Simulation summary

Within an independent-particle absorption spectrum (r²SCAN, shifted to HSE06's gap), ZrVO$_4$ (P2/c, no. 13) is found to have a theoretical energy of the absorption threshold above the fundamental gap of 0.10 eV, a birefringence value (Δn) at λ = 589 nm of 0.130 and a real part of the complex refractive index at 589 nm of 2.33. Within an independent-particle absorption spectrum (r²SCAN+rVV10, shifted to HSE06's gap), ordered Cd$_{0.75}$Zn$_{0.25}$Se (P-43m, no. 215) (gap: HSE06, wavelength: 193, thickness: 500) is found to have a theoretical energy of the absorption threshold above the fundamental gap of 0.02 eV, a real part of the complex refractive index at 193 nm of 2.25 and a birefringence value (Δn) at λ = 193 nm of 0.000. Within an independent-particle absorption spectrum (r²SCAN, shifted to HSE06's gap), GePN$_3$ (P2$_1$, no. 4) is found to have a theoretical energy of the absorption threshold above the fundamental gap of 0.06 eV, a birefringence value (Δn) at λ = 589 nm of 0.109 and a real part of the complex refractive index at 589 nm of 2.05. CaHf(BO$_3$)$_2$ (R-3, no. 148) (gap: HSE06, wavelength: 589, thickness: 500) was studied in an independent-particle absorption spectrum (r²SCAN, shifted to HSE06's gap), where its theoretical energy of the absorption threshold above the fundamental gap equals 0.06 eV, its real part of the complex refractive index at 589 nm equals 1.77 and its birefringence value (Δn) at λ = 589 nm equals 0.069. Within an independent-particle absorption spectrum (r²SCAN, shifted to HSE06's gap), PbZr$_3$O$_4$F$_6$ (Fm-3m, no. 225) is found to have a theoretical energy of the absorption threshold above the fundamental gap of 0.90 eV, a birefringence value (Δn) at λ = 589 nm of 0.000 and a real part of the complex refractive index at 589 nm of 1.99. Within an independent-particle absorption spectrum (r²SCAN, shifted to HSE06's gap), calcium azide (Fddd, no. 70) is found to have a theoretical energy of the absorption threshold above the fundamental gap of 0.54 eV, a birefringence value (Δn) at λ = 589 nm of 0.738 and a real part of the complex refractive index at 589 nm of 1.98. Within an independent-particle absorption spectrum (r²SCAN+rVV10, shifted to HSE06's gap), stannite-type CuZn$_2$InSe$_4$ is found to have a theoretical energy of the absorption threshold above the fundamental gap of 0.04 eV, a birefringence value (Δn) at λ = 589 nm of 0.036 and a real part of the complex refractive index at 589 nm of 2.91. pyrochlore lanthanum stannate was studied in an independent-particle absorption spectrum (r²SCAN, shifted to HSE06's gap), where its theoretical energy of the absorption threshold above the fundamental gap equals 0.49 eV, its birefringence value (Δn) at λ = 589 nm equals 0.000 and its real part of the complex refractive index at 589 nm equals 2.02. Within an independent-particle absorption spectrum (r²SCAN, shifted to HSE06's gap), orthorhombic lutetium molybdate is found to have a theoretical energy of the absorption threshold above the fundamental gap of 0.09 eV, a birefringence value (Δn) at λ = 589 nm of 0.008 and a real part of the complex refractive index at 589 nm of 1.83. chalcostibite copper antimony disulfide (gap: G0W0, wavelength: 589, thickness: 30) was studied in an independent-particle absorption spectrum (r²SCAN+rVV10, shifted to G0W0's gap), where its theoretical energy of the absorption threshold above the fundamental gap equals 0.09 eV, its real part of the complex refractive index at 589 nm equals 4.83 and its birefringence value (Δn) at λ = 589 nm equals 0.706. Within an independent-particle absorption spectrum (r²SCAN+U, shifted to HSE06's gap), rhombohedral cuprous ferrite (gap: HSE06, wavelength: 589, thickness: 100) is found to have a theoretical energy of the absorption threshold above the fundamental gap of 0.19 eV, a real part of the complex refractive index at 589 nm of 3.09 and a birefringence value (Δn) at λ = 589 nm of 0.402. CaBe2N2 (I4/mcm) (gap: HSE06, wavelength: 589, thickness: 500) was studied in an independent-particle absorption spectrum (r²SCAN, shifted to HSE06's gap), where its theoretical energy of the absorption threshold above the fundamental gap equals 0.82 eV, its real part of the complex refractive index at 589 nm equals 2.18 and its birefringence value (Δn) at λ = 589 nm equals 0.079.